Calculated properties

- monoclinic HfO2, Ba–Ta complex (Ba_Hf–Ta_Hf), charge 0, spin 1/2, about C1 symmetry, nucleus: Hf with 7 O at 1.97 to 2.45 Å, 2.27 Å from the atom with the most spin: DD-PBE0 on HSE06 geometries (remark: this charge is never the stable one) ∫(ρ↑ − ρ↓) dV over the atom's Voronoi cell -0.013 electrons
- 4H-SiC, Be on the Si site (Be_Si), 4H polytype, charge 0, spin 1, on the hexagonal site of Si, about Cs symmetry, nucleus: Si with 4 C at 1.87 to 1.90 Å, 1.87 Å from the atom with the most spin, mean of 2 alike, the higher in isotropic coupling's size of 2 such: DD-PBE0 on HSE06 geometries ∫(ρ↑ − ρ↓) dV over the atom's Voronoi cell 0.008 electrons